According to r2SCAN, ordered Ni3Si0.5Ge0.5 (#166) (+1.5% uniaxial strain along [0001], other dimensions held) has a mean distance to the nearest neighbour of 2.460 Å, a shortest distance from Ni to its first shell of neighbours of 2.455 Å and a longest distance from Ni to its first shell of neighbours of 2.544 Å.

At the r2SCAN level, Li3In (#139) (on the lattice of Pd3In) shows a mean distance to the nearest neighbour of 2.791 Å and a mean distance from the Li site to its 12 nearest neighbours of 2.832 Å.

At the PBEsol level, Fe3Pt2Pd (P4/mmm) (spins up-up-down) shows a mean distance to the nearest neighbour of 2.652 Å.

According to r2SCAN, ZrTa3C4 (#12) (+1.6% uniaxial strain along [100], other dimensions held) has a mean distance to the nearest neighbour of 2.243 Å, a shortest distance from Zr to its first shell of neighbours of 2.311 Å and a longest distance from Zr to its first shell of neighbours of 2.324 Å.